When tetragonal Ti₂PtGa (P4/mmm, tetragonal) is calculated with DFT (r2SCAN), the average Ti Bader charge is 1.26 e, the average Pt Bader charge is -1.79 e and the average Ga Bader charge is -0.72 e.